| Compound | System | Method | Remark | Result |
|---|---|---|---|---|
| AlN | (N_i + Hf_Al) complex, charge +1, C1 but nearly Cs symmetry | r2SCAN | the structure changed as it relaxed | bond length N-N (at the defect) 1.358 Å; net spin moment 1 μB |
| GaN | (N_i + B_Ga) complex, charge 0, Cs symmetry | r2SCAN | - | bond length N-N (at the defect) 1.362 Å; bond length B-N (the shortest at the defect) 1.497 Å; net spin moment 1 μB |